Calculated properties

According to r2SCAN meta-GGA, tetragonal ZrRu2Si3 in I4/mmm, tetragonal has an energy of formation of -0.58 eV/atom.
At the HSE06 hybrid DFT level, Be4Zn2Se5Te in P3m1 shows a calculated smallest direct gap of 2.874 eV.
According to PET-OMAD-S (machine-learned potential), Cs3NaTe4 in Immm (+1.6% uniaxial strain along [001]) has a volume of 46.6 Å³/atom.
At the rev-vdW-DF2 level, monoclinic SnMoSe4 in Cm, monoclinic (at 8 GPa) shows a density of states within about 0.2 eV of the Fermi level of 0.361 states/eV per atom.
According to DFT (PBEsol), orthorhombic Ru2CoNi4 in Imm2, orthorhombic has a volume of 11.3 Å³/atom.
At the MACE-MPA-0 (machine-learned potential) level, rhombohedral KN3 in R-3m, rhombohedral shows an elastic constant C44 of 7.19 GPa, a Poisson's ratio (Hill average) of 0.392, a longitudinal speed of sound in a polycrystal of 4.553 km/s, a transverse speed of sound in a polycrystal of 1.916 km/s and an elastic Debye temperature of 235.5 K.
According to HSE06 hybrid DFT, cubic Ba3WO6 in Fm-3m, cubic (at 5 GPa) has a calculated smallest direct gap of 4.241 eV and a hole mass (harmonic mean over directions) of 0.904 m_e.
At the r2SCAN meta-GGA level, monoclinic TlCu3Se2 in C2/m, monoclinic (+3% biaxial strain in the (001) plane, other dimensions held) shows an energy relative to the unstrained cell of 10.59 meV/atom and a mean in-plane stress, positive in tension of 2.597 GPa.